First-principles data

PBEsol run on Sc4Ir2Rh (R-3m), (10-11) surface, 7.6 Å film finished: vacuum work function = 3.03 eV
PBEsol run on BSe, B_Se^{0} center in a sheet, cell size N_atoms = 36 (remark: doubtful) finished: vacuum work function = 5.55 eV
PBEsol run on Ni5O8 (C2/m), (100) face, 9.0 Å thick (remark: not the ground state) finished: vacuum work function = 5.53 eV
HSEsol run on ThSi2-type USi2, (100) face, 5.8 Å thick finished: vacuum work function = 3.83 eV [experimental value: USi2 (phase not stated): work function = 3 eV (thermionic emission)]
HSE06 run on CoMoP2 (P63/mmc), (11-20) face, 8.2 Å thick finished: vacuum work function = 4.81 eV
LDA run on Hf2Se3 (P21/m), (110) face, 12.7 Å thick (remark: doubtful: the cell's symmetry or starting geometry may have kept it from a lower structure) finished: vacuum work function = 3.68 eV
optB88-vdW run on TaWN (P31m), (10-10) face, 13.5 Å thick finished: vacuum work function = 4.45 eV
BEEF-vdW run on Zr3NbPd2 (P4/mmm), (101) face, 12.7 Å thick finished: vacuum work function = 4.07 eV